Simulation summary

- ruthenium cobalt silicide (RuCo4Si10) (R-3m), -1.5% strain applied along the [0001] axis: PBE lattice constant a 3.804 Å, lattice constant c 47.43 Å, density 5.176 g/cm³, mean distance to the nearest neighbour 2.303 Å, shortest distance from Ru to its first shell of neighbours 2.441 Å, longest distance from Ru to its first shell of neighbours 2.524 Å
- MoTe2, sheet: r2SCAN electron affinity 3.88 eV
- InBP2 (P-4m2): PBE volume 18.1 Å³ per atom
- strontium magnesium niobium oxide (Sr3MgNb2O9) (P-3m1): WC electron effective mass 0.66 electron masses